First-principles data

r²SCAN run on polar orthorhombic (Pca21) HfO2 with Y on 6.25% of the cation sites and compensating vacancies on 1.56% of the O sites, (001) growth plane, 0% biaxial strain, disorder represented by a single quasi-random Hf30Y2O63 supercell (remark: not checked against measurements) finished: lattice constant a = 5.261 Å, lattice constant b = 5.046 Å, lattice constant c = 5.089 Å
r2SCAN+rVV10 run on planar-constrained hexagonal h-Al0.67Sc0.33N with 8.33% of the cations replaced by Ga, on a wurtzite-phase (0001) template at +1% epitaxial strain, single quasirandom Al28Sc16Ga4N48 supercell (remark: not checked against measurements) finished: lattice constant a = 3.299 Å, lattice constant c = 4.476 Å
GGA-PBEsol run on rutile cell of 8 TiO2 formula units with 1 Ti replaced with Mg and 1 O atom removed, epitaxial (001) film at a biaxial strain of -2%, most stable of the arrangements tested, Cm phase, in the ideal rutile frame with a ≤ b (remark: not checked against measurements) finished: lattice constant a = 4.518 Å, lattice constant b = 4.518 Å, lattice constant c = 3.016 Å, volume per formula unit = 30.77 Å³, largest deviation of a cell angle from 90° = 1.6 degrees
r²SCAN run on planar-constrained hexagonal h-Al0.67Sc0.33N with 25% of the cations replaced by Ga, zero pressure, one Al20Sc16Ga12N48 SQS finished: lattice constant a = 3.442 Å, lattice constant c = 4.389 Å
r²SCAN run on ZrNiGa (space group P-62m) (remark: the lattice has imaginary phonons at 295 K in one or more functionals) finished: lattice constant a = 6.8455 Å, lattice constant c = 3.4473 Å
GGA-PBEsol run on Si-doped o-ZrO2 (Pca2₁) at 12.5% of the cation sites, with the dopants layered in successive adjacent cation planes perpendicular to a, no external stress, supercell composition Zr28Si4O64 (remark: not checked against measurements) finished: lattice constant a = 5.193 Å, lattice constant b = 5.009 Å, lattice constant c = 5.049 Å
r2SCAN+rVV10 run on RP-phase Sr2TiO4, -0.5% biaxially strained (001) film, I4/mmm structure, axes as in the high-symmetry RP parent cell, a ≤ b (remark: not checked against measurements) finished: lattice constant a = 3.857 Å, lattice constant b = 3.857 Å, lattice constant c = 12.597 Å, volume per formula unit = 93.68 Å³, mean bond angle at the anions that join octahedra = 180.0 degrees
GGA-PBEsol run on wurtzite Al0.83Sc0.17N with Gd on 4.17% of the cation sites, stress-free, one quasi-random Al38Sc8Gd2N48 cell (remark: not checked against measurements) finished: lattice constant a = 3.215 Å, lattice constant c = 5.038 Å
r2SCAN+rVV10 run on polar orthorhombic (Pca21) Hf0.5Zr0.5O2 with Ge on 6.25% of the cation sites and uncompensated vacancies on 3.12% of the O sites, stress-free, one quasi-random Hf15Zr15Ge2O62 cell (remark: not checked against measurements) finished: lattice constant a = 5.266 Å, lattice constant b = 5.026 Å, lattice constant c = 5.088 Å
r2SCAN+rVV10 run on Yb-substituted wurtzite AlN (8.33% cation-site substitution), zero pressure, one Al44Yb4N48 SQS (remark: not checked against measurements) finished: lattice constant a = 3.160 Å, lattice constant c = 5.011 Å
r2SCAN+rVV10 run on layered hexagonal (held flat) Al0.75Sc0.25N with In on 16.7% of the cation sites, stress-free, one quasi-random Al28Sc12In8N48 cell (remark: not checked against measurements) finished: lattice constant a = 3.465 Å, lattice constant c = 4.400 Å
LDA run on w-Zn0.67Mg0.33O containing uncompensated V_O at 4.17% of the O sites, zero pressure, one Zn32Mg16O46 SQS (remark: not checked against measurements) finished: lattice constant a = 3.186 Å, lattice constant c = 5.063 Å